First-principles data

At the DFT-r2SCAN level, Mg2Fe3Ni9P7 (space group P-6, no. 174) shows an energy above competing phases of -3 meV/atom and a states at Fermi level of 0.46 per eV per atom.
At the r²SCAN+rVV10 level, inverse perovskite Rb3AuO (remark: with spin-orbit coupling) shows an energy above competing phases of 46 meV/atom.
According to DFT-r2SCAN, Pb5Zr12N8 (space group P-6m2, no. 187) (remark: with spin-orbit coupling) has an energy above competing phases of 63 meV/atom.
At the DFT-r2SCAN level, HfPd2Zn (space group I4/mmm, no. 139) shows an energy above competing phases of -1 meV/atom and a states at Fermi level of 0.27 per eV per atom.
At the DFT-r2SCAN level, Li5Ba6Cu5CdGe4Si2S24 (space group P1, no. 1) shows an energy above competing phases of 26 meV/atom.
According to DFT-r2SCAN, PtGe (space group C2221, no. 20) has an energy above competing phases of 29 meV/atom and a states at Fermi level of 0.36 per eV per atom.
At the DFT-r2SCAN level, CuZn14Ga3Al6TaV7N32 (space group P1) shows an energy above competing phases of 24 meV/atom.
At the r²SCAN+U level, Ni7Ga2O10 (space group P-1, no. 2) shows an energy above competing phases of 61 meV/atom.
At the DFT-r2SCAN level, RbNi12CuZn9Sb2 (space group P4/mmm) shows an energy above competing phases of 23 meV/atom and a states at Fermi level of 0.30 per eV per atom.
At the r²SCAN+U+rVV10 level, Mn2GeSi4O12 (space group P-1, no. 2) shows an energy above competing phases of 51 meV/atom.
According to r²SCAN+rVV10, Ca10Sb2Te7 (space group I-4m2, no. 119) has an energy above competing phases of 44 meV/atom.
At the DFT-r2SCAN level, LaTiSbO6 (space group P2/m, no. 10) shows an energy above competing phases of 21 meV/atom.
According to r²SCAN+rVV10, Li4Ag5CuCd4In10S24 (space group P-4, no. 81) has an energy above competing phases of 27 meV/atom.
At the DFT-r2SCAN level, ordered PdIn0.5Al0.5 (space group P4/mmm, no. 123) shows an energy above competing phases of 14 meV/atom and a states at Fermi level of 0.31 per eV per atom.
According to DFT-r2SCAN, Be4ThN4 (space group Cmmm, no. 65) has an energy above competing phases of 47 meV/atom.
According to r²SCAN+rVV10, SiB31P32 (space group R3m) has an energy above competing phases of 58 meV/atom and a cohesive energy of 5.33 eV/atom.
According to r²SCAN+rVV10, ScVO4 (space group Pnma, no. 62) has an energy above competing phases of 40 meV/atom.
According to r²SCAN+rVV10, CdCoS2 (space group Pna21, no. 33) has an energy above competing phases of 26 meV/atom.
At the DFT-r2SCAN level, Ba3O2(O2) (space group P63/mmc, no. 194) shows an energy above competing phases of 81 meV/atom.
At the r²SCAN+U level, FeTi4Sn3O16 (space group C2/m, no. 12) shows an energy above competing phases of 52 meV/atom.
At the DFT-r2SCAN level, Cs2CuBi (space group Cmcm, no. 63) (remark: with spin-orbit coupling) shows an energy above competing phases of 92 meV/atom.
At the DFT-r2SCAN level, Hf6W3Mo2Re6Zn (space group C2, no. 5) shows an energy above competing phases of 22 meV/atom and a states at Fermi level of 0.58 per eV per atom.
At the DFT-r2SCAN level, Ta33Zn7 (space group P21/m, no. 11) (remark: with spin-orbit coupling) shows an energy above competing phases of 91 meV/atom.
At the r²SCAN+rVV10 level, Ag4PbMg13In2Te20 (space group I-4) shows an energy above competing phases of 40 meV/atom.